Within HSE06@PBE, Cd$_2$MgO$_4$Zn (space group Pm) (-1.6% (100) biaxial strain) is found to have a calculated bandgap energy of 1.96 eV.